First-principles data

| crystal | space group | case | functional | hole mass (harmonic mean over directions) [m_e] | energy relative to the unstrained cell [meV/atom] | mean in-plane stress, positive in tension [GPa] |
|---|---|---|---|---|---|---|
| LiBiTi2O6 | R3 | -1.5% biaxial strain in the (0001) plane | DFT (PBEsol) | 1.895 | 4.803 | -4.233 |